PdPtSbSn (No. 156)
functional: PET-OMAD-S (machine-learned potential)
compression modulus: 120 GPa

Mg6CdS7 (R-3m)
functional: MACE-MPA-0 (machine-learned potential)
compression modulus: 72 GPa

Sn4Ge7Si (No. 156)
functional: PET-OMAD-S (machine-learned potential)
compression modulus: 54 GPa

ordered Sn0.2Si0.8C (No. 160)
functional: PET-OMAD-S+D3(BJ) (machine-learned potential)
compression modulus: 198 GPa

CdS (No. 186), in the CdSe lattice
functional: Stillinger-Weber (force field)
compression modulus: 45 GPa
observed: unstrained CdS (greenockite, P63mc): bulk modulus 62.7 GPa (single crystal, 298 K, adiabatic)

Hg6Mo (No. 225)
functional: PET-OMat-S (machine-learned potential)
compression modulus: 75 GPa

ordered Cd0.5Hg0.5Ac2Ge (No. 166)
functional: PET-OMat-S (machine-learned potential)
compression modulus: 46 GPa

AgScBr4 (No. 10)
functional: LDA
compression modulus: 21 GPa

CoSb2 (Pa-3)
functional: PBEsol
compression modulus: 112 GPa

Ca3MgO4 (P4/mmm)
functional: SevenNet-0 (machine-learned potential)
compression modulus: 108 GPa

Co3Fe4 (No. 146)
functional: MEAM (force field)
compression modulus: 207 GPa

beta-Mg3As2 (P-3m1)
functional: SevenNet-l3i5+D3(BJ) (machine-learned potential)
compression modulus: 60 GPa

PtWTe4 (No. 10)
functional: rVV10
compression modulus: 45 GPa

L12 PtAu3 (Pm-3m)
functional: PET-OMAD-S (machine-learned potential)
compression modulus: 187 GPa

ZrSc2MgO6 (No. 14)
functional: MACE-MPA-0 (machine-learned potential)
compression modulus: 152 GPa

Li2Ca (Fd-3m)
functional: LDA
compression modulus: 18 GPa